DFT results

At the DFT (r2SCAN) level, monoclinic GeSSc₄Se₂ (space group P2/m) shows a plasma energy ħω_p of 3.85 eV, a root mean square (RMS) electron velocity on the Fermi surface of 5.46 ×10⁵ m/s, a λ × ρ_0 of 19.0 ×10⁻¹⁶ Ω m², a min. plasma freq. of 3.28 eV, a max. plasma freq. of 4.36 eV and a resistivity–mean free path product along the best axis of 15.8 ×10⁻¹⁶ Ω m².
According to DFT (r2SCAN), MnPt2O6 (space group P-31m) has an elastic shear modulus of 119 GPa, an elastic modulus (E) of 304 GPa, a Poisson ratio of 0.27, a D_calc of 9.90 g/cm³, a bulk modulus under hydrostatic loading of 213 GPa and a universal anisotropy index (5G_V/G_R + K_V/K_R − 6) of 1.4.
At the DFT (r2SCAN) level, hexagonal Mn₁₂Sc₂Si₇ (space group P6̄) shows a plasma energy ħω_p of 1.66 eV, a root mean square (RMS) electron velocity on the Fermi surface of 2.08 ×10⁵ m/s, a λ × ρ_0 of 38.9 ×10⁻¹⁶ Ω m², a min. plasma freq. of 1.26 eV, a max. plasma freq. of 2.26 eV and a resistivity–mean free path product along the best axis of 21.2 ×10⁻¹⁶ Ω m².
According to r2SCAN shifted to the HSE06 gap, rhombohedral O₉Sc₄Sr₃ (space group R3) has an absorption threshold for vertical transitions at α = 1 μm⁻¹ of 5.19 eV, a theoretical absorption edge offset above E_g of 0.12 eV, an absorption threshold for vertical transitions at α = 10 μm⁻¹ of 5.35 eV, a direct-transition absorption coefficient α(589 nm) of 0.00 per μm and an ideal PCE at 0.5 μm absorber thickness (direct transitions only) of 0.0 %.
At the r2SCAN+rVV10 level, monoclinic C₁₁H₆O₃ (space group C2/c) shows a mean atoms-in-molecules (AIM) charge on C of 0.27 e, a mean atoms-in-molecules (AIM) charge on H of 0.10 e and a mean atoms-in-molecules (AIM) charge on O of -1.18 e.
At the DFT (r2SCAN) level, orthorhombic AuHfNi (space group Cmcm) shows a mean atoms-in-molecules (AIM) charge on Hf of 1.74 e, a mean atoms-in-molecules (AIM) charge on Ni of -0.62 e and a mean atoms-in-molecules (AIM) charge on Au of -1.13 e.
According to DFT (r2SCAN), tetragonal B₂Mo₂Ta (space group P4/mbm) has a bulk modulus K of 298 GPa.
At the r2SCAN+rVV10 level, monoclinic Br₂GdI₄Rb₃ (space group C2) shows a density-of-states mass of conduction electrons of 25 m_e, a N_c at 300 K of 3.1e+21 cm⁻³, an energy of the next same-spin conduction band above the lowest conduction band of 0.04 eV, an energy of the opposite-spin conduction band minimum above the CBM of 1.00 eV, a m_h* of 5.2 m_e and a valence-band density-of-states effective mass of 5.4 m_e.
At the DFT (r2SCAN) level, tetragonal CrPt₆W (space group P4/mmm) shows a real part of the dielectric function at 633 nm of 1.0 and an imaginary part of the dielectric function at 633 nm of 30.
According to DFT (r2SCAN), cubic IrMoNbZr (space group F4̄3m) has an average volume per atom of 17 Å³ per atom.
According to DFT (r2SCAN), tetragonal AuGaSrZn₂ (space group I4mm) has an enthalpy of formation of -0.5 eV/atom.
According to DFT (r2SCAN), tetragonal FeHf₂Pd (space group P4/mmm) has a Hf–Fe nearest-neighbor distance of 2.81 angstrom and a Hf–Pd nearest-neighbor distance of 2.81 angstrom.